When substitutional C on the O site next to substitutional Ga on the Al site (CO–GaAl) in α-aluminium oxide (q = +3, S = 1/2, approximately C1 symmetry) is calculated with PBEsol on HSE06 geometries, the total aluminum spin population is 0.08 electrons, the total carbon spin population is 0.53 electrons, the total gallium spin population is 0.04 electrons and the total oxygen spin population is 0.35 electrons. When substitutional Ru on the Li site (RuLi) in ferroelectric lithium metatantalate is calculated with DD-RSH-CAM (remark: less sure for a partly filled d or f shell; a charge may not be stable), the (0/-) level's depth below the conduction band minimum is 0.76 eV. When an O atom (bonded to 1 In and 2 Ga at 1.84 to 2.18 Å) in In-Ga-Zn oxide (amorphous, 1:2:1 metal atomic ratio) (pristine, quenched model 7) is calculated with r2SCAN meta-GGA (remark: such values missed their lab check; a learned potential made the glass), the ¹⁷O C_Q is 4.77 MHz and the quadrupolar asymmetry parameter ηQ is 0.82. We ran TASK on r²SCAN geometries on wurtzite CdSe (P63mc) with I on 2.78% of the Se sites (4.9×10²⁰ cm⁻³) (periodic array of neutral dopants, at the undoped r2SCAN+rVV10 lattice, no spin-orbit coupling) (remark: the same calculation in HSE06 missed its lab check) and found that its computed band gap change of the undoped host at the same electron concentration in a jellium background is -0.040 eV, its blue shift of the absorption edge of the undoped host at the same electron concentration in jellium is 1.070 eV, its optical mass of the pristine host at the same free-electron density with compensating jellium is 0.339 m_e and its unscreened Drude plasma energy with the dopants replaced by jellium at the same free-electron density is 1.41 eV.